DFT results

r2SCAN meta-GGA predicts that Ti₂S (P6₃/mmc, #194) (with the lattice vectors of Hf₂S) has an average nearest-neighbour interatomic distance of 2.613 Å and an average distance from the Ti site to its 3 nearest neighbors of 2.613 Å.
HSE06 hybrid DFT predicts that 27R-SiC (R3m) (+3% uniaxial strain along [1-100], other dimensions held) has an average nearest-neighbour interatomic distance of 1.894 Å, a smallest first-neighbour distance of silicon of 1.892 Å and a distance from silicon to the furthest atom in its first coordination sphere of 1.920 Å.
r2SCAN meta-GGA predicts that CaRu2GeAs (I4mm) (on the lattice of SrRu2GeAs) has an average nearest-neighbour interatomic distance of 2.615 Å and an average distance from the Ca site to its 22 nearest neighbors of 3.578 Å.
r2SCAN meta-GGA predicts that eta-Sn₄Au (Ccce, #68) (ε = +1.6% along [001], all other strain components zero) has an average nearest-neighbour interatomic distance of 2.897 Å, a smallest first-neighbour distance of gold of 2.897 Å and a distance from gold to the furthest atom in its first coordination sphere of 2.920 Å.
r2SCAN+rVV10 predicts that SnCl₂ (C2/m, #12) (+2.4% biaxial strain in (100), no Poisson relaxation) has an average nearest-neighbour interatomic distance of 2.738 Å, a smallest first-neighbour distance of chlorine of 2.617 Å and a distance from chlorine to the furthest atom in its first coordination sphere of 2.947 Å.
r2SCAN meta-GGA gives CeCoGe3 (I4mm) (+1% uniaxial strain along [100], other dimensions held) an average nearest-neighbour interatomic distance of 2.459 Å, a smallest first-neighbour distance of cerium of 3.102 Å and a distance from cerium to the furthest atom in its first coordination sphere of 3.484 Å.
r2SCAN+D3(BJ) predicts that PbHfSe₃Te (P3m1, #156) (+2.4% biaxial strain in (0001), no Poisson relaxation) has an average nearest-neighbour interatomic distance of 2.801 Å, a smallest first-neighbour distance of selenium of 2.695 Å and a distance from selenium to the furthest atom in its first coordination sphere of 2.833 Å.
r2SCAN meta-GGA predicts that TaZr₂N₃ (Immm, #71) (with the lattice vectors of Zr₂VN₃) has an average nearest-neighbour interatomic distance of 2.229 Å and an average distance from the Ta site to its 6 nearest neighbors of 2.226 Å.
r2SCAN meta-GGA predicts that GaN (shear strain of +4.5% between the [11-20] and [1-100] directions) has an average nearest-neighbour interatomic distance of 1.938 Å, a smallest first-neighbour distance of gallium of 1.938 Å and a distance from gallium to the furthest atom in its first coordination sphere of 1.955 Å.
r2SCAN meta-GGA predicts that Na₄K₃RbS₄ (I4mm, #107) (shear strain of +5.4% between the [100] and [001] directions) has an average nearest-neighbour interatomic distance of 2.927 Å, a smallest first-neighbour distance of sulfur of 2.766 Å and a distance from sulfur to the furthest atom in its first coordination sphere of 3.502 Å.
r2SCAN meta-GGA gives Au₄GeBi₂S (I-42m, #121) (with the lattice vectors of In₄GeBi₂S) an average nearest-neighbour interatomic distance of 2.694 Å and an average distance from the Au site to its 4 nearest neighbors of 2.789 Å.
r2SCAN meta-GGA predicts that GaHf₂Si₃ (R-3m, #166) (with the lattice vectors of Hf₂GaAl₃) has an average nearest-neighbour interatomic distance of 2.758 Å and an average distance from the Si site to its 6 nearest neighbors of 2.619 Å.
r2SCAN meta-GGA gives rock-salt InP (Fm-3m, #225) (+1% biaxial strain in (110), no Poisson relaxation) an average nearest-neighbour interatomic distance of 2.761 Å, a smallest first-neighbour distance of phosphorus of 2.761 Å and a distance from phosphorus to the furthest atom in its first coordination sphere of 2.775 Å.
r2SCAN meta-GGA gives GaCuSTe (I2₁2₁2₁, #24) (with the lattice vectors of CuAlSTe) an average nearest-neighbour interatomic distance of 2.392 Å and an average distance from the Ga site to its 4 nearest neighbors of 2.469 Å.
r2SCAN meta-GGA gives La3AlO (Pm-3m) (+1.12% shear strain between [110] and [001]) an average nearest-neighbour interatomic distance of 2.725 Å, a smallest first-neighbour distance of oxygen of 2.519 Å and a distance from oxygen to the furthest atom in its first coordination sphere of 2.519 Å.
r2SCAN meta-GGA predicts that atokite (SnPd₃) (+1.5% biaxial strain in (111), no Poisson relaxation) has an average nearest-neighbour interatomic distance of 2.843 Å, a smallest first-neighbour distance of tin of 2.843 Å and a distance from tin to the furthest atom in its first coordination sphere of 2.872 Å.
DFT (PBEsol) gives Cu₃Mo (Pmmn, #59) (with the lattice vectors of MoNi₃) an average nearest-neighbour interatomic distance of 2.440 Å and an average distance from the Cu site to its 12 nearest neighbors of 2.526 Å.
HSE06 hybrid DFT gives LaSeO₃H (P2₁/m, #11) (with the lattice vectors of LaSeO₃F) an average nearest-neighbour interatomic distance of 1.908 Å and an average distance from the H site to its 2 nearest neighbors of 2.348 Å.
r2SCAN meta-GGA gives NiMoTiHf (P4mm, #99) (with the lattice vectors of HfTiMoPd) an average nearest-neighbour interatomic distance of 2.762 Å and an average distance from the Ni site to its 14 nearest neighbors of 2.986 Å.
r2SCAN meta-GGA predicts that Li2MgGeTe4 (I-4) (+2% biaxial strain in the (001) plane, other dimensions held) has an average nearest-neighbour interatomic distance of 2.697 Å, a smallest first-neighbour distance of tellurium of 2.613 Å and a distance from tellurium to the furthest atom in its first coordination sphere of 2.917 Å.
r2SCAN meta-GGA predicts that WZr₂Si₆ (C222, #21) (with the lattice vectors of Ta₂WSi₆) has an average nearest-neighbour interatomic distance of 2.523 Å and an average distance from the Zr site to its 10 nearest neighbors of 2.683 Å.
r2SCAN meta-GGA gives Na₂Rb₂STe (P4mm, #99) (with the lattice vectors of Cs₂Na₂STe) an average nearest-neighbour interatomic distance of 3.215 Å and a mean distance between the Rb site and its first-shell neighbors of 3.899 Å.
r2SCAN meta-GGA gives Sc₄NS₃ (Cmmm, #65) (with the lattice vectors of Sc₄BS₃) an average nearest-neighbour interatomic distance of 2.448 Å and an average distance from the N site to its 6 nearest neighbors of 2.350 Å.
r2SCAN meta-GGA gives AlGaYAs₃ (C222₁, #20) (with the lattice vectors of InGaAlAs₃) an average nearest-neighbour interatomic distance of 2.471 Å and an average distance from the Y site to its 4 nearest neighbors of 2.715 Å.